First-principles data

[HSE06 hybrid DFT] cubic Mg4Te3O (P-43m, no. 215): lowest zone-center optical phonon frequency (negative if imaginary) = 57.95 cm⁻¹
[r2SCAN meta-GGA] orthorhombic K3F2Br (Immm, no. 71): formation enthalpy = -2.62 eV per atom
[TASK] rhombohedral Mg2Hg2S3Se (R3m, no. 160): calculated band gap = 1.26 eV
[EV93] cubic CdHe2HfF6 (Fm-3m, no. 225), in the CdHe2TiF6 lattice: one-third of the trace of the high-frequency dielectric tensor = 2.083, polarization-averaged long-wavelength refractive index = 1.443, birefringence n∥ − n⊥ relative to the optic axis = 0.000
[TM] tetragonal ZrRh2Au (P4/mmm, no. 123): formation enthalpy = -0.68 eV per atom
[SevenNet-0+D3(BJ) (machine-learned potential)] monoclinic In4Se3S (Pm, no. 6): formation enthalpy = -0.52 eV per atom
[r2SCAN meta-GGA] trigonal InGa5P3Sb3 (P3m1, no. 156), P = 1 GPa: calculated band gap = 0.00 eV
[SevenNet-0 (machine-learned potential)] monoclinic Zr2V2CN (P2/m, no. 10): arithmetic mean of the Voigt and Reuss shear moduli = 56.94 GPa, E_VRH = 151.7 GPa, Poisson's ratio (Voigt–Reuss–Hill average) = 0.332, speed of sound (longitudinal, polycrystalline) = 6.081 km s⁻¹, transverse wave speed cT in a polycrystalline solid = 3.051 km s⁻¹, elastic Debye temperature θD = 422.3 K